Calculated properties

* Cu in No. 225, brittle cleavage along a (100) sheet of Zn solutes occupying Cu lattice sites, 3.92 Zn atoms/nm² (1 per 4 primitive in-plane cells), charge-neutral supercell, cleavage plane between atomic layers 1.79 Å apart, Zn in the crystal prior to cleavage: r2SCAN meta-GGA net Bader charge of zinc 0.27 e, minimum Zn-Cu distance 2.527 Å, length increase ΔL perpendicular to the sheet 0.08 Å
* ZnO(10-10) (wurtzite), fluorinated, 11.9 F per square nanometre, surface Zn atom (bonded to O and 2 F, and to N of the adsorbate; 0.2 Å below the adsorbate-free surface's top heavy atom) beside intact adsorbed pyridine, at a coverage of 0.75/nm²: r2SCAN on r2SCAN+rVV10 geometries (remark: the surface is metastable, as it has a lower form; a bond of the surface opens) net Bader charge of the zinc atom in the ground state 1.38 e, Bader charge of Zn with the core hole (hole charge included) 1.98 e
* bare zinc-blende ZnS(110), surface Zn atom (bonded to 3 S, and to O of the adsorbate; 2.0 Å below the adsorbate-free surface's top heavy atom) beside reacted O3 (split into 3 × O (on S and Zn)), at a coverage of 0.82/nm²: r2SCAN on r2SCAN+rVV10 geometries (remark: other products may be lower) net Bader charge of the zinc atom in the ground state 1.06 e, Bader charge of Zn with the core hole (hole charge included) 1.56 e
* an extra Zn atom in amorphous Ru72B28, relaxed from the largest voids, mean over sites: r2SCAN meta-GGA (remark: a learned potential made the glass) Bader partial charge of zinc at the transition state of the lowest-activation-energy hop 0.39 e, Bader atomic volume of Zn at the saddle point of the lowest-barrier jump 10.5 Å³, local magnetic moment of Zn at the transition state of the lowest-barrier jump 0 μB, dNN(Zn) at the saddle point of the lowest-barrier hop 2.27 Å